crystal  symmetry  case  method  calculated smallest direct gap [eV]
InAlBP3(11-20) surface  P3m1  thickness t = 7.4 Å  HSE06  1.633